Calculated properties

Formula, Symmetry, System, Method, Computed maximum bandgap in the neighbourhood of the Fermi energy [eV], Computed HOMO-LUMO energy gap ΔEHL [eV]
Al₂In₃As₅, No. 119, "V_In× (site 1 of 2), supercell size: 30 atoms", HSE06, 1.005, 0.000